First-principles data

Compound, Symmetry, System, Theory, Remark, Result
trigonal TiNb2N3, "P-3m1, no. 164", -, r²SCAN, -, average DOS within approximately ±0.2 eV of the Fermi level 0.437 states/eV per atom
LiMgAuSn, F-43m, -, optB88-vdW, -, average DOS within approximately ±0.2 eV of the Fermi level 0.193 states/eV per atom; Fermi-surface average of vF 8.543 10⁵ m/s
monoclinic TiNbMoSi6, "P2, no. 3", biaxially strained by +1.2% in the (001) plane, PBEsol, -, average DOS within approximately ±0.2 eV of the Fermi level 0.335 states/eV per atom; energy relative to the unstrained structure 5.332 meV per atom; half-trace of the in-plane stress tensor (compression negative) 5.280 GPa
NbMoSe2Te2, -, 2D sheet, PBE, -, average DOS within approximately ±0.2 eV of the Fermi level 0.826 states/eV per atom
monoclinic BaZrSb6, "C2/m, no. 12", -, PBE, -, average DOS within approximately ±0.2 eV of the Fermi level 0.309 states/eV per atom
AlGaCdS4, -, 2D sheet, r²SCAN, -, average DOS within approximately ±0.2 eV of the Fermi level 0.242 states/eV per atom
WGeSi, Cmcm, +1.6% uniaxial strain along [100], PBE, doubtful, average DOS within approximately ±0.2 eV of the Fermi level 0.140 states/eV per atom
cubic ReRu, "Pm-3m, no. 221", -, LDA, -, average DOS within approximately ±0.2 eV of the Fermi level 1.860 states/eV per atom; Fermi-surface average of vF 3.699 10⁵ m/s; largest atomic spin magnetic moment 0.000 μB
Ga2Al2N3As, Cm, "+3% biaxial strain in the (010) plane, other dimensions held", LDA, -, average DOS within approximately ±0.2 eV of the Fermi level 0.078 states/eV per atom; energy relative to the unstrained structure 22.26 meV per atom; half-trace of the in-plane stress tensor (compression negative) 8.618 GPa
Ni3Sn4, C2/m, +0.5% biaxial strain in the (001) plane, PBEsol, -, average DOS within approximately ±0.2 eV of the Fermi level 0.454 states/eV per atom
orthorhombic Au3Cu3Sn2, "Amm2, no. 38", -, PBE, -, average DOS within approximately ±0.2 eV of the Fermi level 0.258 states/eV per atom
Sr2CdAlBi4, I-4m2, -3% biaxial strain in the (001) plane, TPSS, -, average DOS within approximately ±0.2 eV of the Fermi level 0.262 states/eV per atom